{"formula": "La2Y68Hf3Mo11O144", "sg": "#1", "xc": "Slack's formula on r2SCAN's elastic constants", "κ_L (Slack, 300 K) [W/mK]": 1.1}
{"formula": "CuNbO3", "sg": "#2", "xc": "Slack's formula on r2SCAN's elastic constants", "κ_L (Slack, 300 K) [W/mK]": 0.7}
{"formula": "CsK6Lu7Hf5O24", "sg": "#12", "xc": "Slack's formula on r2SCAN's elastic constants", "κ_L (Slack, 300 K) [W/mK]": 0.4}
{"formula": "SbS", "sg": "#15", "xc": "Slack's formula on r2SCAN+rVV10's elastic constants", "κ_L (Slack, 300 K) [W/mK]": 0.2}
{"formula": "ZrO2", "sg": "#11", "xc": "Slack's formula on r2SCAN's elastic constants", "κ_L (Slack, 300 K) [W/mK]": 2.1, "measured": "ZrO2 (phase not stated): thermal conductivity 0.0195 W/(cm K) (ceramic, 298 K)"}
{"formula": "Ca23PbW7PoO48", "sg": "#2", "xc": "Slack's formula on r2SCAN's elastic constants", "κ_L (Slack, 300 K) [W/mK]": 2.5}
{"formula": "Ba24AuZr5O36", "sg": "#2", "xc": "Slack's formula on r2SCAN's elastic constants", "κ_L (Slack, 300 K) [W/mK]": 1.1}